Formula  System  Functional  Remark  FS segregation energy with the solute in its most stable site on either fracture surface, substitutional site in bulk Mo as zero (negative = bound) [eV]
bcc Mo Σ5 (210)[001] symmetrical tilt grain boundary with Li impurity  A = 0.89 nm² per solute  r2SCAN  not checked against measurements  -2.50